Computed values

gaseous Hf(NMe2)3(NSi2H6), name: tris(dimethylamido)(disilylamido)hafnium
functional: G0W0@ωB97X-D3(BJ)//ωB97X-D3(BJ)
remark: not checked against measurements
EB of occupied level 1 (numbered from the HOMO, degenerate levels grouped): 8.3 eV
EB of occupied level 2 (numbered from the HOMO, degenerate levels grouped): 8.5 eV
EB of occupied level 3 (numbered from the HOMO, degenerate levels grouped): 9.6 eV
EB of occupied level 4 (numbered from the HOMO, degenerate levels grouped): 10.8 eV
EB of occupied level 5 (numbered from the HOMO, degenerate levels grouped): 11.3 eV
EB of occupied level 6 (numbered from the HOMO, degenerate levels grouped): 11.3 eV

the reaction Al(dmap)I* → Al(dmap)* + I* on Al/Cu-terminated η2-CuAl(001) (axes b < c < a), dmap: 1-dimethylamino-2-propoxide
functional: harmonic transition-state theory on rev-vdW-DF2
remark: this method missed its lab check on barriers; the saddle has no imaginary mode on a rigid slab; a lower minimum than the products' lies just after the saddle
log10 of the reverse rate coefficient in s⁻¹ per surface site at 300 °C, for unit coverages of the reacting species: 10.2

a-SiC:H with 42 at.% H (modeled as Si40C44H60), reaction Si-C + CH3OH → Si-OCH3 + H-C of one molecule with one Si-C bond, single Si–C bond (1.91 Å) selected for a low-lying transition state, with the Si under attack coordinated by 1 H + 3 C and the leaving C coordinated by 1 H + 3 Si, angles to the bond 101°, 103° and 131°
functional: PBE0-D3(BJ) on r²SCAN+rVV10 geometries
remark: not checked against measurements; the glass is a bond-switching model
energy of the molecular precursor state relative to the gas-phase molecule plus the empty glass: 0.20 eV

an adlayer of Me-amd on Al-terminated Ni2Al3(10-11), 1.21 nm² cell, Me-amd: N,N'-dimethylacetamidinate
functional: rev-vdW-DF2
surface work function at 3.3 adsorbates/nm²: 1.81 eV
mean Bader charge per adsorbate at 3.3 per nm²: -1.01 e
surface work function at 4.1 adsorbates/nm²: 1.70 eV
mean Bader charge per adsorbate at 4.1 per nm²: -1.00 e

CSi (space group P63mc, no. 186), Nb substituting for Si at the C-core basal-plane 90° Shockley partial, 4H polytype, Burgers vector 1/3⟨1-100⟩, line along ⟨11-20⟩, glide plane (0001), core structure: glide set, with the single-period reconstruction, one defect per 12.3 Å of line
functional: HSE06 on r²SCAN geometries
remark: the same calculation in r2SCAN missed its lab check in Si
binding energy to the dislocation (positive = attractive) for a mid-gap Fermi level, charge state 0 at the core and +1 in the bulk: 1.50 eV
binding energy to the dislocation in charge state +1 (positive = attractive): 1.48 eV
binding energy to the dislocation in charge state 0 (positive = attractive): 2.02 eV
binding energy to the dislocation in charge state -1 (positive = attractive): 3.23 eV

Sn on Zr's site in amorphous Zr41Si11N48, mean over sites
functional: RPBE on r²SCAN geometries
remark: not checked against measurements; a learned potential made the glass; some hops differ from the host atom's; sites were chosen for an easy hop of the host's atom
binding energy of the solute–V_Zr pair at neighbouring sites (positive = bound): 0.20 eV

the reaction 2/7 Mo5Si3(s) + Si2H6(g) → 10/7 MoSi2(s) + 3 H2(g)
functional: r²SCAN+rVV10//rev-vdW-DF2
remark: not checked against measurements
reaction energy from total electronic energies: -1.66 eV
Gibbs free energy of reaction at 200 °C and 1 bar partial pressure of each gas: -2.59 eV
Gibbs free energy of reaction at 300 °C and 1 bar partial pressure of each gas: -2.76 eV
Gibbs free energy of reaction at 400 °C and 1 bar partial pressure of each gas: -2.93 eV

SiH4* + I* → SiH3* + HI* on Si-terminated Mo3Si(110) with an I precoverage of 5.9 per nm², A = 1.35 nm²
functional: r²SCAN+rVV10//rev-vdW-DF2
remark: the same calculation in rev-vdW-DF2 missed its lab check on clean surfaces' barriers; the clean surface was searched harder than the layer; it binds differently on the clean surface
coverage-induced shift of the transition-state energy from its clean-surface value, both relative to the gas phase: 2.12 eV

WC (space group P-6m2), WC-type structure, under a constant hydrostatic pressure of 8 GPa
functional: DFT (r2SCAN)
unit-cell parameter a: 2.892 Å
unit-cell edge length c: 2.821 Å
experiment: WC (hexagonal, MoC type, P-6m2) at ambient pressure: a = 2.9, c = 2.831 Å

cubic SrTiO3 (Pm-3m) with Ce/(Ce+Ti) = 3.7% (6.2×10²⁰ cm⁻³), neutral dopants arranged periodically, fixed undoped r2SCAN cell, without spin-orbit interaction
functional: TASK on r²SCAN geometries
remark: not checked against measurements; forms that distort the whole host were lower
zone-folding-corrected conduction-band group velocity relative to the undoped band's, at the Fermi level that one electron per dopant would give: 1.02
Bloch character of the unfolded conduction band at the filling level for one electron per dopant atom: 74 %
Ce character of the conduction band at the Fermi level corresponding to one electron per dopant: 0.1 %
wavefunction weight of the undoped conduction band on the replaced atom, at the nominal Fermi level for one electron per impurity atom: 3.6 %

formation of Mo(NH)* and HCl* from Mo(HCl)(NH)* on the Mo/N-terminated (001) facet of β-phase Mo2N
functional: r²SCAN+rVV10//rev-vdW-DF2
remark: this method puts whole depositions too far uphill; the program warned about an electronic state
reaction energy for separately adsorbed reactants and products: 0.21 eV

clean (-111) face of HfO2 in the monoclinic phase, O atom (bonded to C, and to Hf of the surface; O-C 1.17 Å, O-surface Hf 2.45 Å; one of 2 alike) of intact adsorbed dicobalt hexacarbonyl tert-butylacetylene, θ = 0.76 nm⁻²
functional: r²SCAN ΔSCF on r²SCAN+rVV10 geometries
remark: not checked against measurements; at best metastable, as a reacted form is lower; less sure, as electrons probably drifted into a level that the hole pulls down
core-level O 1s binding-energy shift (relative to O bonded to C in gaseous CCTBA): -1.01 eV
final-state (screening) part of the O 1s shift (relative to O bonded to C in gaseous CCTBA): -1.16 eV